DFT results

| formula | symmetry | system | lab value | functional | remark | result |
|---|---|---|---|---|---|---|
| L12 Pt3Mn | Pm-3m | - | ordered moment = 3.64 μB (Cu3Au type, for Mn) | DFT (LDA) | - | density of states within about 0.2 eV of the Fermi level 0.891 states/eV per atom; spin polarisation near the Fermi level 37.77 %; largest spin moment on one atom 3.423 μB |
| Mo6GaAs | Pm-3 | - | - | PET-OMAD-S (machine-learned potential) | - | lowest optical phonon at the zone centre (negative if imaginary) 133.3 cm⁻¹ |
| RuOS | Pmn21 | +1.6% biaxial strain in the (001) plane, other dimensions held | - | DFT (PBEsol) | - | calculated smallest direct gap 1.295 eV |
| rock-salt zirconium mononitride | - | - | - | PET-OMat-S (machine-learned potential) | - | energy relative to the P63/mmc structure -46.39 meV/atom |
| ZnS2O5 | Pbcn | - | - | DFT (PBE) | doubtful: it includes the strain energy of another functional's geometry | formation energy -1.1 eV/atom |
| Sn2SiC | Cm, monoclinic | at the lattice parameters of Ge2SiC | - | r2SCAN+rVV10 | doubtful | density of states within about 0.2 eV of the Fermi level 0.290 states/eV per atom |
| SiGe | P3m1 | +3.6% uniaxial strain along [11-20] | - | DFT (LDA) | - | energy relative to the unstrained cell 12.35 meV/atom; uniaxial stress, positive in tension 5.021 GPa |
| RuFe | P4/mmm, tetragonal | -0.5% [100] uniaxial strain | - | DFT (PBEsol) | doubtful | density of states within about 0.2 eV of the Fermi level 1.349 states/eV per atom; mean Fermi velocity 4.436 10⁵ m/s; energy relative to the unstrained cell 0.517 meV/atom; uniaxial stress, positive in tension -2.589 GPa |
| lead(II) telluride | - | two-dimensional structure | - | SevenNet-l3i5 (machine-learned potential) | - | lowest optical phonon at the zone centre (negative if imaginary) 28.78 cm⁻¹ |
| L11 CuNi | R-3m, rhombohedral | under an applied pressure of 1.5 GPa | - | DFT (PBE) | - | volume 11 Å³/atom |
| Pt3PdTi4Si4 | P-43m, cubic | - | - | DFT (PBEsol) | - | lowest optical phonon at the zone centre (negative if imaginary) 115.8 cm⁻¹; birefringence (extraordinary less ordinary index) 0.000 |
| antifluorite Be2Si | - | +0.5% isotropic strain within the (001) plane | - | DFT (PBEsol) | - | volume 12 Å³/atom |
| Al2RhRu | P4/mmm, tetragonal | - | - | DFT (PBEsol) | without LO-TO splitting | highest zone-center phonon 386 cm-1 |
| In2PAs | P-4m2 | - | - | DFT (PBE) | - | transverse speed of sound in a polycrystal 2.346 km/s; elastic Debye temperature 256.2 K |
| NiCoFe4 | Amm2, orthorhombic | - | - | DFT (r2SCAN) | - | density of states within about 0.2 eV of the Fermi level 0.684 states/eV per atom; spin polarisation near the Fermi level -58.87 %; largest spin moment on one atom 3.054 μB |
| TiAl2PbO6 | I-42m, tetragonal | under an applied pressure of 5 GPa | - | DFT (PBE) | - | lattice constant a 5.240 Å; lattice constant c 7.379 Å; density 6.639 g/cm³; mean distance to the nearest neighbour 1.974 Å; shortest distance from O to its first shell of neighbours 1.845 Å; longest distance from O to its first shell of neighbours 1.995 Å |
| PtHfS2Se2 | P2/m, monoclinic | - | - | PBE+D3(BJ) | - | lowest optical phonon at the zone centre (negative if imaginary) -89.20 cm⁻¹ |
| Al3ScLa2S9 | Cmmm, orthorhombic | under an applied pressure of 6 GPa | - | DFT (PBE) | - | lattice constant a 6.441 Å; lattice constant b 19.55 Å; lattice constant c 4.519 Å; density 4.039 g/cm³; mean distance to the nearest neighbour 2.399 Å; mean distance from the Sc site to its 12 nearest neighbours 3.124 Å |
| Os2Hg2O7 | Fd-3m | - | - | DFT (PBE) | - | volume 13 Å³/atom |
| Ta6CN5 | P2/m | - | - | DFT (r2SCAN) | - | formation energy -1.0 eV/atom |
| SnTi2ZrS8 | C2/m, monoclinic | - | - | PBE+D3(BJ) | - | formation energy -1.2 eV/atom |
| GaInAs2 | Cm, monoclinic | Cm configuration, 44% heteroatomic pairs | - | DFT (r2SCAN) | - | energy relative to the Cm order with 61% unlike pairs 10.82 meV/atom |
| HgCdCs2Cl6 | Fm-3m, cubic | - | - | DFT (PBE) | - | lowest optical phonon at the zone centre (negative if imaginary) -87.44 cm⁻¹ |
| Na3Li2F5 | R-3m | - | - | PET-MAD-S 1.6 (machine-learned potential) | - | shear modulus (Hill average) 30.61 GPa; Young's modulus (Hill average) 78.29 GPa; elastic constant C11 90.58 GPa; elastic constant C12 45.27 GPa; elastic constant C13 36.94 GPa; elastic constant C33 112.2 GPa |
| antifluorite magnesium silicide | - | - | smallest direct gap = 2.17 eV | GW (G0W0@PBE) | - | calculated smallest direct gap 2.381 eV |
| ZrHgNSb | P3m1, trigonal | - | - | DFT (PBE) | - | volume 27 Å³/atom |
| AgNi | Cmmm, orthorhombic | - | - | DFT (PBEsol) | - | volume 14 Å³/atom |
| WTa7 | Im-3m, cubic | ε_biax = +4.5% in the (001) plane, all other strains zero | - | DFT (PBE) | - | density of states within about 0.2 eV of the Fermi level 1.335 states/eV per atom; energy relative to the unstrained cell 87.50 meV/atom; mean in-plane stress, positive in tension 16.39 GPa |
| tetragonal RuTa | - | [100] axis strained by +3.6%, remaining dimensions unchanged | - | DFT (PBE) | - | mean distance to the nearest neighbour 2.788 Å; shortest distance from Ru to its first shell of neighbours 2.788 Å; longest distance from Ru to its first shell of neighbours 3.425 Å |
| Ag2CuSn | Pmn21 | at 12 GPa | - | PBE+SOC | - | calculated band gap 0.0 eV |
| MnMo3C3 | Cmcm, orthorhombic | - | - | DFT (PBE) | - | formation energy 0.1 eV/atom |
| mercury(II) bromide | - | two-dimensional structure | - | DFT (PBE) | - | lowest optical phonon at the zone centre (negative if imaginary) 18.13 cm⁻¹ |